Computed values

CCSD(T)//ωB97X-D3(BJ) gives the gas-phase ion-pair formation e⁻ + BCl2Br → BClBr⁺ + Cl⁻ + e⁻ (remark: not checked against measurements) a reaction threshold energy from thermochemistry at 0 K of 8.71 eV.
B2GP-PLYP-D3(BJ)//ωB97X-D3(BJ) predicts that the gas-phase EI fragmentation pathway CF₃CF₂CHF₂ + e⁻ → CHF₂CFCF₃ + F⁺ + 2e⁻ (parent molecule: 1,1,1,2,2,3,3-heptafluoropropane) (remark: this method's mean absolute error is over its lab check's limit) has a reaction threshold energy from thermochemistry at 0 K of 22.24 eV.